Formula; Space group; Method; Remark; Formation energy from the elements [eV/atom]
InMoO₄; Cmmm; LDA; doubtful: it includes the strain energy of another functional's geometry; -2.05
TlNaZn3O4; Cm; r²SCAN; -; -1.43
Mg₇NiO₈; P4/mmm; HSE; doubtful: it includes the strain energy of another functional's geometry; -2.69
Cu₄RuTa; F4̄3m; HSE; -; 0.03
Hf₃N₇Ru₄; C2/m; LDA; doubtful: it includes the strain energy of another functional's geometry; -1.03
Au₂InSb₃; Imm2; PET-OMat-S (machine-learned potential); -; -0.02
F₆MoNb; P4/mmm; r²SCAN; -; -2.77
As₃Ga₂In₂N; P3m1; SevenNet-0 (machine-learned potential); -; 0.01